Calculations on neutral antisite Li on the Pb sublattice (LiPb) in beta-PbLi (Pm-3m, #221) (32-atom simulation cell, Pb-rich chemical potentials) with vdW-DF yield a formation energy E_f of 0.60 eV.